DFT results

compound  system  functional  remark  result
bond scission of adsorbed CH3CHOH that gives CH3COH* and H* on platinum (111)  -  rev-vdW-DF2  this method missed its lab check  activation barrier from the adsorbed reactant 0.45 eV
reaction Mo(N(CH3)2)4* → Mo(CH3NCH2)(N(CH3)2)3* + H* on Mo(321) precovered with 10.8 H per nm²  1.67 nm² of surface per periodic cell  rev-vdW-DF2  this method missed its lab check on clean surfaces' barriers; the barrier may be too low, as DFT didn't follow the whole path  activation barrier from the adsorbed reactant 0.43 eV; energy of the transition state relative to the gas-phase reactant -2.48 eV; energy of the transition state less that on the clean surface, both relative to the gas 1.35 eV
bond scission of adsorbed CH3Cl that gives CH3* and Cl* on rhodium (100)  -  RPBE//rev-vdW-DF2  -  activation barrier from the adsorbed reactant 0.88 eV; energy of the transition state relative to the gas-phase reactant 0.87 eV
surface step Si3H8* → SiH3SiH2* + SiH3* on Si-terminated C54-TiSi2(111) with a preadsorbed N(CH3)2 coverage of 3.7 nm⁻²  1.36 nm² of surface per periodic cell  optB88-vdW//rev-vdW-DF2  the same calculation in rev-vdW-DF2 missed its lab check on clean surfaces' barriers; an adsorbed state may be short-lived; it may split as it lands; the layer rearranges into a higher form than its reference, and a lower one may exist; a lower path, on which other bonds change too, may exist  activation barrier from the adsorbed reactant 1.37 eV
Al(CH3O)–Cl bond-breaking step Al(CH3O)Cl* → Al(CH3O)* + Cl* on Al-terminated D023-ZrAl3(110)  -  RPBE//rev-vdW-DF2  -  activation barrier from the adsorbed reactant 0.73 eV
I-elimination step cyclo[C(CH2CH3)(SiI3)CHCHCHCH]* → cyclo[C(CH2CH3)(SiI2)CHCHCHCH]* + I* on a CoSi2(110) slab with Co/Si termination  -  rev-vdW-DF2  this method missed its lab check; further bonds break past the saddle  activation barrier from the adsorbed reactant 0.24 eV; energy of the transition state relative to the gas-phase reactant -0.98 eV
reaction H2* → 2 H* on Si-terminated tetragonal WSi2(112) precovered with 14.5 Si per nm²  1.24 nm² of surface per periodic cell  optB88-vdW//rev-vdW-DF2  the same calculation in rev-vdW-DF2 missed its lab check on clean surfaces' barriers; the surface itself rearranges; the layer rearranges into a lower form than its reference; an adsorbed state may be short-lived; the search may have missed a lower arrangement of the layer  activation barrier from the adsorbed reactant 0.54 eV
the reaction SiH2F* → SiHF* + H* on Si-terminated ZrSi2(021) (axes c < a < b)  -  optB88-vdW//rev-vdW-DF2  the same calculation in rev-vdW-DF2 missed its lab check  activation barrier from the adsorbed reactant 0.61 eV
reaction Ni(iPr-dad)2* → Ni(CH3CH(CH3)NCHCHNC(CH3)CH3)(iPr-dad)* + H* on Al/Ni-terminated NiAl(110) precovered with 21.9 Ni per nm²  1.64 nm² cell, iPr-dad: 1,4-diisopropyl-1,4-diazabutadiene  rev-vdW-DF2  this method missed its lab check on clean surfaces' barriers  activation barrier from the adsorbed reactant 0.70 eV; energy of the transition state relative to the gas-phase reactant -2.14 eV
reaction Sc(acac)3* → Sc(CH3C(O)CHC(CH2)O)(acac)2* + H* on Al/Sc-terminated Al3Sc(111) precovered with 1.5 acac per nm²  2.03 nm² cell, acac: acetylacetonate  RPBE//rev-vdW-DF2  the barrier may be too high, as the path starts above the reactants' lowest state; the layer rearranges into a higher form than its reference, and a lower one may exist; the reactant is unbound in this method, so this means little  activation barrier from the adsorbed reactant 1.19 eV
the reaction Ru(C2H5)Cp(CO)2* → Ru(C2H5)Cp(CO)* + CO* on Ru(10-11)  -  optB88-vdW//rev-vdW-DF2  the same calculation in rev-vdW-DF2 missed its lab check; the saddle is mainly another motion than the bond's breaking  activation barrier from the adsorbed reactant 0.25 eV
the reaction Si2Cl6* → 2 SiCl3* on Co/Si-terminated CoSi(100) precovered with 2.6 CH2CHCH2 per nm²  1.17 nm² cell  optB88-vdW//rev-vdW-DF2  the same calculation in rev-vdW-DF2 missed its lab check on clean surfaces' barriers; it may split as it lands  activation barrier from the adsorbed reactant 1.48 eV
fragmentation of surface-bound SiI3CH3 into surface-bound CH3 and SiI3 on the silicon-terminated (10-11) face of MoSi2 in its hexagonal form  -  rev-vdW-DF2  this method missed its lab check  activation barrier from the adsorbed reactant 1.59 eV; energy of the transition state relative to the gas-phase reactant 0.87 eV
Cl loss from SiCl4* to give SiCl3* and Cl* on the Si-terminated (10-12) facet of TaSi2 already carrying 6.5 Br adatoms per nm²  1.53 nm² of surface per periodic cell  RPBE//rev-vdW-DF2  the barrier may be too high, as the path starts above the reactants' lowest state; the layer rearranges into a higher form than its reference, and a lower one may exist; DFT didn't follow the whole path; the reactant is unbound in this method, so this means little  activation barrier from the adsorbed reactant 3.38 eV
reaction CH2CHCH2* → CH2CHCH* + H* on Si-terminated MnP-type RhSi(011) (axes b < a < c) precovered with 6.3 Cl per nm²  1.58 nm² of surface per periodic cell  RPBE//rev-vdW-DF2  the barrier may be too low, as DFT didn't follow the whole path  activation barrier from the adsorbed reactant 1.19 eV; reverse activation barrier from the separately adsorbed products 1.17 eV; energy of the transition state less that on the clean surface, both relative to the gas 1.56 eV
the reaction Si2Cl6* → 2 SiCl3* on Ni/Si-terminated NiSi(111) precovered with 5.2 Cl per nm²  1.16 nm² cell  rev-vdW-DF2  this method missed its lab check on clean surfaces' barriers; the search may have missed a lower arrangement of the layer; only an estimate, as no saddle converged  activation barrier from the adsorbed reactant 2.61 eV; energy of the transition state relative to the gas-phase reactant 2.15 eV
the reaction CH3C(C)CH2* → CH3C(C)CH* + H* on Si-terminated Mo5Si3(110)  -  r2SCAN+rVV10//rev-vdW-DF2  the same calculation in rev-vdW-DF2 missed its lab check  activation barrier from the adsorbed reactant 1.38 eV
SiH4* → SiH3* + H* step on Si-terminated NiSi2(111) at a PF3 precoverage of 1.7 nm⁻²  1.15 nm² of surface per periodic cell  optB88-vdW//rev-vdW-DF2  the same calculation in rev-vdW-DF2 missed its lab check on clean surfaces' barriers  activation barrier from the adsorbed reactant 0.81 eV; energy of the transition state relative to the gas-phase reactant 0.50 eV; energy of the transition state less that on the clean surface, both relative to the gas -0.13 eV
reaction Cu(hfac)(vtms)* → Cu(hfac)* + vtms* on Al-terminated θ-CuAl2(001) precovered with 13.7 H per nm²  1.83 nm² cell, hfac: hexafluoroacetylacetonate, vtms: vinyltrimethylsilane, SiC5H12  RPBE//rev-vdW-DF2  the surface itself rearranges; the layer rearranges into a higher form than its reference, and a lower one may exist; it may split as it lands; the barrier may be far too high, as the path may not begin at the reactant's lowest pose; the saddle has no imaginary mode on a rigid slab; may include a further rebuilding of the surface; further bonds break past the saddle  activation barrier from the adsorbed reactant 1.93 eV
MoO2NBr(ad) → MoO2Br(ad) + N(ad) on β-Mo2N(001) (Mo/N-terminated)  -  rev-vdW-DF2  this method missed its lab check  activation barrier from the adsorbed reactant 0.92 eV
the reaction SiF3CH3* → SiF2CH3* + F* on Si/Ti-terminated Ti5Si3(0001)  -  RPBE//rev-vdW-DF2  the program warned about an electronic state  activation barrier from the adsorbed reactant 0.01 eV; energy of the transition state relative to the gas-phase reactant -0.38 eV
reaction HfH(NH2)(Cp)* → Hf(NH2)(Cp)* + H* on Hf/N-terminated HfN(100)  -  rev-vdW-DF2  this method missed its lab check  activation barrier from the adsorbed reactant 1.02 eV
the reaction Ir(C2H4)2(Cp)* → Ir(C2H4)(Cp)* + C2H4* on Ir(111) precovered with 7.4 O per nm²  1.61 nm² cell  RPBE//rev-vdW-DF2  the barrier may be far too high, as the path may not begin at the reactant's lowest pose; DFT didn't follow the whole path; the reactant is unbound in this method, so this means little  activation barrier from the adsorbed reactant 1.56 eV
reaction Al(C2H5)2(EtCp)* → Al(C2H5)2* + (EtCp)* on Al/Co-terminated CoAl(110)  -  r2SCAN+rVV10//rev-vdW-DF2  the same calculation in rev-vdW-DF2 missed its lab check; an adsorbate's ring lies on the surface, and has nearly left its metal; the energy of spin polarization is rev-vdW-DF2's; the slab's lower magnetic state isn't used  activation barrier from the adsorbed reactant 0.69 eV